Calculations on CaCd3 in No. 62 with r2SCAN meta-GGA yield a magnetic moment per atom of 0.00 μ_B/atom.
Calculations on OV in No. 12 with r2SCAN meta-GGA yield a magnetic moment per atom of 0.00 μ_B/atom.
With r2SCAN+rVV10, we obtain for GaSbSr4 in No. 31 a magnetic moment per atom of 0.00 μ_B/atom.
Calculations on CuF6Ti in No. 2 with r2SCAN+U+rVV10 yield a magnetic moment per atom of 0.00 μ_B/atom.
Calculations on InO4W in No. 65 with r2SCAN meta-GGA (remark: the magnetic order is undecided) yield a magnetic moment per atom of 0.17 μ_B/atom.
Calculations on ordered Hg0.25Zn0.75S in No. 31 with r2SCAN meta-GGA yield a magnetic moment per atom of 0.00 μ_B/atom.
Calculations on Ba3Ga2O6 in C2/c with r2SCAN meta-GGA yield a magnetic moment per atom of 0.00 μ_B/atom.
Calculations on NO2SrTa in No. 123 with r2SCAN+rVV10 yield a magnetic moment per atom of 0.00 μ_B/atom.
With r2SCAN meta-GGA, we obtain for CaB4O7 in Pmn21 a magnetic moment per atom of 0.00 μ_B/atom.
Calculations on BFe3Ga in No. 12 with r2SCAN meta-GGA yield a magnetic moment per atom of 0.00 μ_B/atom.
Calculations on Ta6Mo in C2/m with r2SCAN+rVV10 yield a magnetic moment per atom of 0.00 μ_B/atom.
With HSE06 hybrid DFT, we obtain for β-BiFeO3 in No. 62 a magnetic moment per atom of 0.00 μ_B/atom. Experimentally, BiFeO3 (perovskite) has a saturation moment per atom of 0.01 μB (in a saturating field, 5 K, weak ferromagnetism of canted antiferromagnet, epitaxial film, SQUID magnetometry).